orthorhombic CoF4Na (Cmmm); PBEsol+U; mean atomic volume 13 Å³/atom